According to DFT-r2SCAN, the (0 0 1) surface of orthorhombic Ti1 W1 (Amm2, No. 38) (terminated by 3 W over Ti) has a WF of 4.66 eV.